Compound; Symmetry; System; Functional; Result
Al2 Ni9 Pd1; P4/mmm, no. 123; -; r2SCAN; "avg. Bader vol. (Ni) 12.3 Å³; avg. Bader vol. (Pd) 14.4 Å³; avg. Bader vol. (Al) 5.0 Å³"
Li2 Mo1 N4 Si1; I-4, no. 82; -; r2SCAN; "conduction-band density-of-states effective mass 0.99 m₀; effective DOS Nc (T = 300 K) 2.5e+19 cm^-3; energy difference between the first and second conduction bands 0.82 eV; hole effective mass 2.1 m₀; hole density-of-states effective mass 7.4 m₀; VB effective density of states at 300 K 5e+20 cm^-3"
K3Fe2O4; Fdd2; -; r2SCAN+U; net spin moment 0.11 Bohr magnetons per atom
Ag1 Ba6 In2 N1; P2_1/c, no. 14; -; r2SCAN; "closest Ba–N contact distance 2.74 Å; closest Ba–Ag contact distance 3.30 Å; closest Ba–In contact distance 3.57 Å"
Cl4 O1 Pa1 Rb1; C2/m, no. 12; -; r2SCAN+rVV10; volume per atom 26.9 Å³ per atom
Br1 Lu1 Te1; Pmmn, no. 59; -; HSE06; "calculated smallest direct band-gap energy Eg,dir 2.02 eV; calculated band gap including spin-orbit coupling 1.78 eV; calculated smallest same-k valence-to-conduction gap with SOC 1.89 eV"
Sc2CuIn; Fm-3m; -; r2SCAN; "spectral reflectance R(λ) at 450 nm 39 %; spectral reflectance R(λ) at 550 nm 46 %; spectral reflectance R(λ) at 633 nm 49 %; spectral reflectance R(λ) at 650 nm 49 %"
LaInS3; Pnma; -; r2SCAN; Eg (r2SCAN, no SOC) 1.34 eV
Mg8RuPd2; Immm; 99Ru Mössbauer spectrum; r2SCAN; "Ru isomer shift relative to Ru metal -0.43 mm/s; ruthenium nuclear quadrupole coupling e²Qq -0.38 mm/s; principal component of the electric field gradient at the ruthenium site -4.85 ×10²¹ V/m²; ηQ(Ru) 0.19"
Rb2CeInBr6; P21/c; -; r2SCAN+U; "size of the In NMR quadrupolar coupling CQ 22.0 MHz; highest-frequency In NQR line 3.46 MHz"
B1 Bi1 Hf2; R-3m, no. 166; -; r2SCAN; "principal component of the electric field gradient at the hafnium site 5.92 ×10²¹ V/m²; ηQ(Hf) 0.00; size of the Hf NMR quadrupolar coupling CQ 482 MHz; highest-frequency Hf NQR line 103 MHz; principal component of the electric field gradient at the boron site 0.06 ×10²¹ V/m²; ηQ(B) 0.00"
B1 Cl2 O3 Rb1 Zn2; R32, no. 155; -; r2SCAN; bulk modulus K 35 GPa